DFT results

According to HSE06 (relaxed in HSE06), F on O's site in amorphous InGaZnO4 (cooled at 3 K/ps) (at an O site originally bonded to Zn at 1.99 Å, In at 2.03 Å, In at 2.05 Å, Fermi level at the conduction band minimum, against ½F2 and ½O2) (remark: a learned potential made the glass; not checked against measurements; one site in one model; the ion has left its site, so it's more like an interstitial near a neutral vacancy) has an E^f (q = -1) of 0.23 eV.
According to rev-vdW-DF2, Ru–(cyclic CH2CHCHCHCHCH) fragment on the Ru(10-15) surface (remark: this method missed its lab check) has a formation energy referenced to solid Ru and gas-phase CH4 and H2 of 4.12 eV.